First-principles data

Calculations on a neutral Ta atom interacting with a neutral Pb atom in vacuum (lowest-energy state found, zero impact parameter, as a function of c.m. collision energy) with scalar-relativistic CCSD(T) (remark: not checked against measurements; lacks spin-orbit coupling, which matters here) yield a closest-approach distance at 1 eV of 2.104 Å, a closest-approach distance at 3 eV of 2.014 Å, a closest-approach distance at 10 eV of 1.822 Å and a closest-approach distance at 100 eV of 1.290 Å. Calculations on an isolated pair of neutral Mn and Sr atoms (lowest electronic state found, head-on collision, by centre-of-mass energy) with scalar-relativistic CCSD(T) (remark: not checked against measurements) yield a closest-approach distance at 1 eV of 2.835 Å, a closest-approach distance at 30 eV of 1.306 Å, a closest-approach distance at 100 eV of 1.030 Å, a closest-approach distance at 300 eV of 0.805 Å, a closest-approach distance at 1000 eV of 0.579 Å and a closest-approach distance at 3000 eV of 0.3996 Å. With scalar-relativistic PBE0, we obtain for a neutral Os atom interacting with a neutral Hg atom in vacuum (lowest-energy state found, zero impact parameter, as a function of c.m. collision energy) (remark: not checked against measurements; lacks spin-orbit coupling, which matters here) a closest-approach distance at 1 eV of 2.257 Å, a closest-approach distance at 3 eV of 2.082 Å, a closest-approach distance at 10 eV of 1.831 Å, a closest-approach distance at 30 eV of 1.570 Å and a closest-approach distance at 100 eV of 1.275 Å. Calculations on a neutral Lu atom interacting with a neutral Ta atom in vacuum (lowest-energy state found, zero impact parameter, as a function of c.m. collision energy) with scalar-relativistic LDA (remark: not checked against measurements; lacks spin-orbit coupling, which matters here) yield a closest-approach distance at 1 eV of 1.839 Å, a closest-approach distance at 3 eV of 1.761 Å, a closest-approach distance at 10 eV of 1.608 Å, a closest-approach distance at 30 eV of 1.422 Å and a closest-approach distance at 100 eV of 1.181 Å.